Crystal  Symmetry  measured  Functional  Energy of formation [eV per atom]
SrZrP2  R-3m  -  HSE06  -1.38
beta-HgS  F-43m  formation enthalpy -53.6 kJ/mol (metacinnabar, 298 K)  B3LYP  -0.11
Pt5Ag7  P-3m1  -  r²SCAN+D4  -0.07
Sc6Sb5Te  C2/m  -  r2SCAN  -1.18